Simulation summary

When chalcopyrite CdGeP2 (space group I-42d) (on the r2SCAN structure) is calculated with PBE0, the calculated minimum direct band gap is 2.29 eV. In the lab, it shows a band gap of 1.8 eV (chalcopyrite, 298 K).